Calculated properties

crystal & symmetry & system & functional & remark & substitution energy E_sub [eV] \\
\hline
CdSSeZn & No. 160 & point defect Ga_{Zn}, 1 in 7 & PBE+D3 & doubtful: it includes the strain energy of another functional's geometry & 0.84 \\